Calculated properties

wurtzite aluminum nitride in No. 186, Na_Al, total magnetic moment 3 μB for q = +1 and 2 μB for q = 0 / DFT-r2SCAN (remark: the spin is unsure; from an extrapolated curve; such barriers missed their lab check, and real ones can be far lower) / classical hole trapping barrier from configuration-coordinate potential energy curves, defect charge 0 before capture: 0.00 eV
Si0.5Ge0.5(100) with OH at each dimer's Si site and H at its Ge site, arranged on alternate sides of the dimer row, band of the Ge-H stretch of GeH bonded to three Si (one mode per cell) at the reacting site after the step O-H* + MoO2Cl2 → O-MoO2Cl* + HCl, supercell cross-section 1.2 nm² / DFT-PBEsol (remark: not checked against measurements; one random arrangement of the alloy; the product may have lower forms; rough, from few k-points) / sum of the two in-plane components of the infrared intensity per cell: 33 km/mol
InGaAs2, recoiling Ga atom, CuAu-ordered zinc blende structure, bonded to 4 As, 144-atom cell at 0 K, kicked about 3° off [100], 51° from pointing at a bonded neighbour, on a line that passes 1.9 Å from the As atom 4.5 Å ahead, one trajectory after a recoil of 17.2 eV / DFT-r2SCAN (remark: not checked against measurements) / highest potential energy of any trajectory frame, referenced to the ideal crystal: 13.73 eV
uncovered (10-10) surface of hexagonal wurtzite-type ZnO, ordered monolayer of the thiol C11H22S (R-SH → RS* + H*, R = undec-10-enyl, H* on a surface anion), 1-molecule cell, 2.98 molecules/nm² / optB88-vdW on rev-vdW-DF2 geometries (remark: not checked against measurements) / monolayer formation energy per molecule from the uncoated substrate and the vapor (negative values favorable): -3.10 eV